Calculated properties

Formula, Symmetry, Method, Incompressibility [GPa], experiment
C3N4Ti8, "C2/m, monoclinic", r2SCAN, 256, -
Mg2Ge3O8, C2/m, r2SCAN, 161, -
S5SeTi3, "Pmn21, orthorhombic", r²SCAN+rVV10, 51, -
TiPdPb intermetallic, "Pnma, orthorhombic", PBEsol, 118, -
Br4ILiO4W2, "P-1, triclinic", r²SCAN+rVV10, 21, -
B5MgO10Tb, "P21/c, monoclinic", r2SCAN, 162, -
BaCsO20Rb5Si8, "Pm, monoclinic", r2SCAN, 45, -
ruthenium boride Ru2B, "P63/mmc, hexagonal", r2SCAN, 319, -
silver zinc indium sulfide AgZn2InS4, "Pmn21, orthorhombic", r2SCAN, 68, -
ordered HgTa0.5Nb0.5HS2, "P3m1, trigonal", r²SCAN+rVV10, 49, -
Cu3ErFeO12Ti3, "R-3, rhombohedral", r²SCAN+U, 227, -
As2SeTe2, "P21/c, monoclinic", r²SCAN+D4, 18, -
hafnium titanium tantalum nitride Hf3Ti2TaN6, "R3m, rhombohedral", r2SCAN, 287, -
magnesium titanium oxide Mg3TiO4, "Pm-3m, cubic", r2SCAN, 170, -
WSe2, P63mc, r²SCAN+rVV10, 52, WSe2 (P63/mmc): bulk modulus = 72 GPa
As3Pd2Pt8Se5, "P1, triclinic", r2SCAN, 142, -
MgO11Sb4, "C2, monoclinic", r2SCAN, 161, -
lanthanum cobalt oxide LaCo3O6, "C2/m, monoclinic", r2SCAN, 163, -
copper americium oxide CuAmO2, "P63/mmc, hexagonal", r²SCAN+U, 113, -
CsSnAs, P63mc, r2SCAN, 27, -
BeSb2Si, "I-42d, tetragonal", r2SCAN, 62, -
Cs3Ag2 intermetallic, "C2/m, monoclinic", PBEsol, 6, -
PdSeSi, "Pca21, orthorhombic", r²SCAN+rVV10, 121, -
Na2SnGeS3, Cm, r2SCAN, 25, -